CaTi2O4 in Cmcm by r²SCAN → density ρ 4.44 g/cc, decomposition energy ΔE_d (compound minus competing phases) 31 meV atom⁻¹, atomisation energy per atom 6.48 eV/atom, D(E_F) 0.39 per eV per atom
CsSrBi in P4/nmm by r2SCAN+rVV10 → density ρ 4.84 g/cc, decomposition energy ΔE_d (compound minus competing phases) -49 meV atom⁻¹, atomisation energy per atom 2.66 eV/atom
Ca2TiO4 in Pnma by r²SCAN → density ρ 3.08 g/cc, decomposition energy ΔE_d (compound minus competing phases) -4 meV atom⁻¹, atomisation energy per atom 6.27 eV/atom
TlFe3Te3 in P21/m by r²SCAN → density ρ 7.34 g/cc, decomposition energy ΔE_d (compound minus competing phases) 41 meV atom⁻¹, atomisation energy per atom 3.40 eV/atom, D(E_F) 0.63 per eV per atom
Y2Rh3Ga in R-3m by r2SCAN+rVV10 → density ρ 8.78 g/cc, decomposition energy ΔE_d (compound minus competing phases) -21 meV atom⁻¹, atomisation energy per atom 5.77 eV/atom, D(E_F) 0.45 per eV per atom
Sc2WC2N in P63/mmc by r²SCAN → density ρ 7.74 g/cc, atomisation energy per atom 7.03 eV/atom, D(E_F) 0.54 per eV per atom
Hf3AuN in Pm-3m by r²SCAN → density ρ 14.70 g/cc, atomisation energy per atom 6.47 eV/atom, D(E_F) 0.473 per eV per atom
LiMnBr3 in R-3 by r2SCAN+U → density ρ 4.02 g/cc, decomposition energy ΔE_d (compound minus competing phases) 25 meV atom⁻¹
Rb3TlF6 in P21/c by r²SCAN → density ρ 4.62 g/cc, decomposition energy ΔE_d (compound minus competing phases) 8 meV atom⁻¹, atomisation energy per atom 3.61 eV/atom
Bi2Si2Se3I2 in P-3m1 by r2SCAN+D4 → density ρ 5.82 g/cc, decomposition energy ΔE_d (compound minus competing phases) 113 meV atom⁻¹
SrCdGe2O6 in R3 by r²SCAN → density ρ 6.10 g/cc, decomposition energy ΔE_d (compound minus competing phases) 86 meV atom⁻¹, atomisation energy per atom 4.76 eV/atom
Cu2GaAlS4 in I-4 by r²SCAN → density ρ 3.96 g/cc, decomposition energy ΔE_d (compound minus competing phases) 1 meV atom⁻¹, atomisation energy per atom 4.10 eV/atom
TlTaSe2 in P63/mmc by PBEsol → density ρ 9.39 g/cc, D(E_F) 0.47 per eV per atom
RbNaMg2F6 in Pmc21 by r²SCAN → density ρ 3.57 g/cc, decomposition energy ΔE_d (compound minus competing phases) 27 meV atom⁻¹, atomisation energy per atom 4.55 eV/atom
Zr3Re3SiP2 in P-62m by PBEsol → density ρ 11.09 g/cc, D(E_F) 0.30 per eV per atom
FrUTaO6 in P2/c by r²SCAN → density ρ 7.73 g/cc, decomposition energy ΔE_d (compound minus competing phases) -37 meV atom⁻¹